First-principles data

hybrid DFT (HSE06) predicts that MgYPt₂Al₂ [P-3m1] (remark: doubtful: it includes the strain energy of another functional's geometry) has a formation energy per atom of -1.10 eV/atom. PET-OMAD-S (machine-learned potential) predicts that WNbGe2 [P-6m2] has a volume per atom of 16.2 Å³ per atom. PET-MAD-S 1.6 (machine-learned potential) predicts that Al2LaPtGa [I4mm] has a C44 of 45.32 GPa, a Hill-averaged Poisson ratio of 0.291, a longitudinal sound velocity v_l (polycrystalline) of 4.142 km s⁻¹, a polycrystalline transverse sound velocity of 2.248 km s⁻¹ and a Debye temperature derived from elastic moduli of 274.9 K. DFT (PBEsol) predicts that TiWPtAl3 [Amm2] (-3% uniaxial strain along [010]) has a lowest ω_opt(Γ) (< 0 if imaginary) of 106.8 cm^-1. DFT (PBEsol) gives Mg₄CuAg [P4/mmm] a ρ(300 K) of 4.8 micro-ohm cm. DFT (PBEsol) predicts that ZrPd6In [P4/mmm] has a near-Fermi-level density of states (DOS, window half-width ≈ 0.2 eV) of 0.377 states/eV per atom, an arithmetic mean of the Voigt and Reuss shear moduli of 72.97 GPa, an aggregate Young's modulus Y (VRH) of 193.1 GPa, a C11 of 247.1 GPa, a C12 of 151.7 GPa and a C13 of 148.9 GPa. hybrid DFT (HSE06) gives AgSnGaF₆ [P312] (20 GPa) a theoretical direct band gap of 3.071 eV. DFT (r2SCAN) gives ScTiNi₂ [P4/mmm] a near-Fermi-level density of states (DOS, window half-width ≈ 0.2 eV) of 0.858 states/eV per atom, an average v_F of 3.596 10⁵ m/s, a free-carrier plasma energy averaged over all directions of 5.089 eV, an in-plane Drude plasma frequency of 5.634 eV, an ω_p ∥ c of 3.772 eV and a ⟨ρλ⟩ (orientational average) of 8.030 10⁻¹⁶ Ω m². hybrid DFT (HSE06) predicts that YScIn₂N₄ [P4mm] (-1% equibiaxial strain in (001)) has a theoretical direct band gap of 1.676 eV, an E_strained − E_unstrained of 2.494 meV per atom and a ⟨σ_∥⟩ (tension positive) of -3.183 GPa. DFT (r2SCAN) predicts that BaIr2Cu [R3m] (-3.6% biaxial strain in the (0001) plane, other dimensions held) has a mean NN distance of 2.628 angstrom, a shortest bond length from Ir to its first coordination sphere of 2.432 angstrom and a first-shell Ir bond distance (max.) of 2.547 angstrom. WC predicts that KBaBiI₆ [P312] has a C13 of 5.98 GPa, a C33 of 9.39 GPa, a C44 of 2.53 GPa, a Hill-averaged Poisson ratio of 0.376, a longitudinal sound velocity v_l (polycrystalline) of 1.694 km s⁻¹ and a polycrystalline transverse sound velocity of 0.755 km s⁻¹. PET-OMat-S (machine-learned potential) predicts that Ga₃AlP₂Sb₂ [R3m] has a volume per atom of 25.4 Å³ per atom. DFT (PBEsol) predicts that NiCu₄ [I4/m] has a lowest ω_opt(Γ) (< 0 if imaginary) of 171.2 cm^-1. DFT (r2SCAN) predicts that KTlGe2Br6 [R3] has an electron band mass of 0.45 m_0. WC gives PbSi₇C₂Ge₆ [Imm2] (uniaxial strain ∥ [001]: +1.6%, transverse dimensions constant) a near-Fermi-level density of states (DOS, window half-width ≈ 0.4 eV) of 0.230 states/eV per atom. DD-r2SCANH predicts that MgZnSSe [Pmm2] (2 GPa) has a theoretical energy gap of 3.89 eV. rVV10 gives Hf₂PtSSe₅ [P3m1] (4 GPa) a near-Fermi-level density of states (DOS, window half-width ≈ 0.2 eV) of 0.108 states/eV per atom. PET-MAD-S 1.6 (machine-learned potential) predicts that K2CaCdSb2 [P-4m2] has a volume per atom of 34.7 Å³ per atom. DFT (LDA) predicts that MoTaS2Se2 [P-6m2] (remark: doubtful: it includes the strain energy of another functional's geometry) has a formation energy per atom of -0.94 eV/atom. DFT (LDA) gives InAlP₂ [P-4m2] (+3% equibiaxial strain in (100)) an E_strained − E_unstrained of 19.18 meV per atom and a ⟨σ_∥⟩ (tension positive) of 4.472 GPa. DFT (r2SCAN) predicts that In₂GaAlN₄ [P3m1] has a ρ of 6.002 g cm⁻³, a mean NN distance of 1.994 angstrom, a lattice constant a of 3.340 angstrom, a lattice parameter c of 10.95 angstrom and a mean bond length between the In site and its 4 nearest neighbours of 2.118 angstrom. optPBE-vdW gives chromium diselenide [Cmcm] a maximum atom-resolved spin moment of 0.808 μB. DFT (PBEsol) predicts that HfTa₂NbC₄ [Pmmm] (constrained to the VTa₂NbC₄ lattice) has a mean NN distance of 2.180 angstrom and a mean bond length between the Hf site and its 6 nearest neighbours of 2.197 angstrom. DD-r2SCANH gives Cs₆OTe₂ [Fm-3m] a theoretical direct band gap of 3.294 eV. hybrid DFT (HSE06) predicts that NbVAu2 [P4/mmm] (+1.5% biaxial strain in the (110) plane) has a near-Fermi-level density of states (DOS, window half-width ≈ 0.2 eV) of 0.633 states/eV per atom, an average v_F of 4.279 10⁵ m/s, an E_strained − E_unstrained of 2.575 meV per atom and a ⟨σ_∥⟩ (tension positive) of 3.152 GPa. r2SCAN+D3(BJ)-ATM+SOC predicts that AgAuN₄Te₂ [P-1] (+1.5% [010] uniaxial strain) has a volume per atom of 26.8 Å³ per atom. hybrid DFT (HSE06) predicts that Fr2NaInF6 [Fm-3m] has a formation energy per atom of -2.80 eV/atom. hybrid DFT (HSE06) predicts that ZrCuIn [P6₃mc] (remark: without LO-TO splitting) has a maximum zone-center phonon frequency (no LO-TO splitting) of 214 cm^-1. hybrid DFT (HSE06) predicts that Cs4TlCl5 [I4] (-2.4% uniaxial strain along [100]) has a theoretical direct band gap of 5.237 eV. DFT (r2SCAN) gives Ti₄PdAu [Cmmm] a near-Fermi-level density of states (DOS, window half-width ≈ 0.2 eV) of 0.544 states/eV per atom. DFT (PBEsol) predicts that HfPtSn₂S₈ [C2/m] has a formation energy per atom of -0.68 eV/atom. PBEsol+SOC gives NiCrF6 [R-3] (remark: not the ground state) a near-Fermi-level density of states (DOS, window half-width ≈ 0.2 eV) of 0.842 states/eV per atom, a maximum atom-resolved spin moment of 2.076 μB and a magnitude of the largest atomic orbital magnetic moment of 0.147 μB.